Computed values

Calculations on the (11-20) surface of ScAgGe (P-6m2) (6.5 Å film) with DFT (r2SCAN) yield a surface energy of 1.30 J/m². Calculations on Al replacing Sn in NiCuSn2 (No. 164) (1 in every 18 substituted) with DFT (r2SCAN) yield a lattice constant a of 4.004 Å, a lattice constant c of 5.051 Å, a mean distance from the doped site to its 6 nearest neighbours of 2.575 Å and a change in volume per atom of -0.959 %. Calculations on Sr2Mg2GaSn (No. 26) with SCAN+rVV10 (remark: doubtful: it includes the strain energy of another functional's geometry) yield an energy of mixing from SrMgSn and SrMgGa in the Pnma structure of 9.028 meV/atom. Calculations on In replacing Au in CrPd9Au2 (No. 123) (1 in every 4 substituted) with DFT (r2SCAN) (remark: not the ground state) yield a lattice constant a of 3.934 Å, a lattice constant c of 11.88 Å, a mean distance from the doped site to its 12 nearest neighbours of 2.810 Å and a change in volume per atom of 0.487 %. With HISS, we obtain for the (100) surface of TiRh2Al (I4/mmm) (4.1 Å film) a density of states within about 0.2 eV of the Fermi level of 0.566 states/eV per atom. Calculations on the (100) surface of Rb2MnHgCl6 (Fm-3m) (10.8 Å film) with HISS (remark: not the ground state) yield a calculated band gap of 2.46 eV. Calculations on a neutral vacant Hg site (site 1 of 3) in Hg4Se3Te (No. 31) (32-atom supercell, elemental reference states) with rMS-RPBEl (remark: doubtful: it includes the strain energy of another functional's geometry) yield a formation energy of 1.78 eV. Calculations on Pd2B (No. 58) with DFT (PBEsol) yield a density of states within about 0.4 eV of the Fermi level of 0.267 states/eV per atom.